{"compound": "amorphous La2Si2O7", "system": "reaction La-O + NH3 → La-NH2 + H-O of one molecule with one La-O bond, at one 2.43 Å bond picked as typical, with the attacked La bonded to 8 O, and the leaving O to 1 Si and 2 La at angles of 108° and 157° to the bond, with the molecule beside it, before it reacts", "method": "r2SCAN+rVV10", "remark": "a learned potential made the glass; other bonds change too", "Bader charge on the attacked La atom [e]": 2.22, "q_Bader(leaving O) [e]": -1.54, "Bader effective charge of the N atom originating from the molecule [e]": -1.37, "q_Bader(transferred H) [e]": 0.50}